First-principles data

Task: estimate the GGA-PBEsol result for Y4Zr3O12 in R-3.
Answer: theoretical band gap 4.0 eV

Q: What does DFT-LDA give for the (100) facet of LaSnO in No. 129 (d_slab = 8.1 Å)?
A: The theoretical band gap is 0.0 eV.

Task: estimate the r²SCAN result for a (100) film of K2CdSiTe4 (thickness ≈ 13 Å, indices referred to the ordered cell, S substituted for the outermost Te).
Answer: theoretical band gap 2.0 eV

Q: What does HSE give for the (110) surface of BaMg3 in Fm-3m (22.0 Å film)?
A: The theoretical band gap is 0.0 eV.

Q: What does HSEsol give for zinc selenide (ZnSe) in No. 136?
A: The theoretical band gap is 2.4 eV.
Experiment gives ZnSe (F-43m) a band gap of 2.58 eV (298 K).

Task: estimate the HSE result for the (11-20) facet of YAgAl in No. 187 (d_slab = 9.1 Å).
Answer: theoretical band gap 0.0 eV

Task: estimate the HISS result for the (001) facet of Fe2Pd5 in No. 15 (d_slab = 7.0 Å).
Answer: theoretical band gap 0.0 eV

Q: What does r²SCAN+SOC give for HfZrN in No. 10?
A: The theoretical band gap is 0.0 eV.

Task: estimate the r²SCAN result for the (001) surface of RbLiBr2 in P4/nmm (9.6 Å film).
Answer: theoretical band gap 4.8 eV

Q: What does HISS give for Li2TlCl3 in No. 71?
A: The theoretical band gap is 5.0 eV.

Task: estimate the HSE result for the (110) facet of Hf6N5 in No. 12 (d_slab = 9.1 Å).
Answer: theoretical band gap 0.0 eV

Task: estimate the HSE12s+SOC result for the (110) facet of L21 Ni2CuSb (d_slab = 8.3 Å).
Answer: theoretical band gap 0.0 eV

Q: What does r²SCAN give for the (001) facet of NbMn4P2 in No. 136 (d_slab = 3.6 Å)?
A: The theoretical band gap is 0.0 eV.

Task: estimate the GGA-PBEsol result for the (100) facet of Pd3In in No. 59 (d_slab = 6.9 Å).
Answer: theoretical band gap 0.0 eV

Q: What does SCAN+rVV10 give for a (0001) film of Ca3Mg4Y2 (≈10-Å-thick layer, indices in the ordered crystal's lattice basis)?
A: The theoretical band gap is 0.0 eV.

Task: estimate the HSE result for the (101) facet of Zr4CuAs in No. 124 (d_slab = 6.2 Å).
Answer: theoretical band gap 0.0 eV